Calculated properties

* AgCuRb2Se4Zn2 (#12), uniaxial [100] strain of -1.6%: r²SCAN (remark: without LO-TO splitting) highest optical phonon frequency at Γ 311 1/cm
* C2SiV (#160): PBEsol (remark: without LO-TO splitting) highest optical phonon frequency at Γ 770 1/cm
* intermetallic NbIrCo (#194), P = 8 GPa: HSE06 (remark: without LO-TO splitting) highest optical phonon frequency at Γ 259 1/cm
* Al3Cl4O4V (#42): MACE-MPA-0+D3(BJ) (machine-learned potential) (remark: without LO-TO splitting) highest optical phonon frequency at Γ 741 1/cm
* InAlSb2 (indium aluminum antimonide) (#160), uniaxial [11-20] strain of +0.8%: r²SCAN (remark: without LO-TO splitting) highest optical phonon frequency at Γ 319 1/cm
* intermetallic SrMg3Pd2 (#191): PBEsol (remark: without LO-TO splitting) highest optical phonon frequency at Γ 361 1/cm
* CuAl2-type CuIn2 (#140): PBEsol (remark: without LO-TO splitting) highest optical phonon frequency at Γ 172 1/cm
* CaGeLa2N (#123): PBEsol (remark: without LO-TO splitting) highest optical phonon frequency at Γ 345 1/cm
* AlSnSe3 (aluminum tin selenide) (#162): r2SCAN+D3(BJ) (remark: without LO-TO splitting) highest optical phonon frequency at Γ 317 1/cm
* omega-Zr (P6/mmm): EAM (force field) (remark: without LO-TO splitting) highest optical phonon frequency at Γ 196 1/cm
* ScY4N5 (scandium yttrium nitride) (#87), keeping the ScIn4N5 lattice: r²SCAN (remark: without LO-TO splitting) highest optical phonon frequency at Γ 593 1/cm
* CNbSiZr (#186): MACE-MPA-0 (machine-learned potential) (remark: without LO-TO splitting) highest optical phonon frequency at Γ 464 1/cm
* intermetallic Sc3PtIn2 (#123): MACE-MPA-0 (machine-learned potential) (remark: without LO-TO splitting) highest optical phonon frequency at Γ 211 1/cm
* intermetallic LiRh2Ga (#225), keeping the LiRh2Al lattice: PBEsol (remark: without LO-TO splitting) highest optical phonon frequency at Γ 458 1/cm
* Al4BSb5 (#82): MACE-MPA-0 (machine-learned potential) (remark: without LO-TO splitting) highest optical phonon frequency at Γ 395 1/cm
* PtS2Se2Ti (#164), P = 1.5 GPa: BEEF-vdW (remark: without LO-TO splitting) highest optical phonon frequency at Γ 323 1/cm